DFT results

rhombohedral Y2Ga2Se (R-3m, rhombohedral), (11-20) surface, film 8.2 angstroms in thickness | HSE06 | theoretical electronic band gap 0.00 eV
monoclinic Ca2AlF8 (C2/m, monoclinic), (100) surface, film 13.1 angstroms in thickness | PBEsol | theoretical electronic band gap 0.00 eV
rhombohedral Ti4N3 (R-3m, rhombohedral), (11-20) surface, film 5.9 angstroms in thickness | HSE06 | theoretical electronic band gap 0.00 eV
orthorhombic Al11InP2Sb10 (Amm2, orthorhombic) | HSE06 | theoretical electronic band gap 1.42 eV
tetragonal AuInTe2 (I-42m, tetragonal), (001) surface, film 13.8 angstroms in thickness | HSEsol | theoretical electronic band gap 1.98 eV
rhombohedral Ca4Tl4S4Br3Cl (R3m, rhombohedral) | MGGAC | theoretical electronic band gap 2.83 eV
GdCo2B2, (101)-cut slab, ca. 10 Å thick, outermost cobalt exchanged for iridium | PBEsol | theoretical electronic band gap 0.00 eV
triclinic MoWIn2O8 (P-1, triclinic) | HSE06 | theoretical electronic band gap 0.99 eV